formula; space group; system; method; theoretical bandgap [eV]
orthorhombic CrNb₅; Cmmm; 20 GPa; HSE06; 0.00